r2SCAN+rVV10 predicts that the etch step (*Ge)2(*GeH)Ge(SH) + HBr(g) → (*Ge)2(*GeH)GeBr + H2S(g) (HBr replacing SH) on SH/H-terminated Ge(100)-(2×1) (one of each per dimer, all SH on one side of the row) (reacting Ge with initial Ge–S 2.27 Å and Ge–Ge 2.45, 2.46, 2.51 Å, 2.27 Å bond cleaved, 1.28 nm² supercell) has a Ge-Br distance at the transition state (a bond that the reaction forms) of 2.81 Å, a S-H distance at the transition state (a bond that the reaction forms) of 1.35 Å, a bromine–hydrogen separation in the transition state for the bond that breaks of 2.59 Å and a germanium–sulfur separation in the transition state for the bond that breaks of 2.56 Å.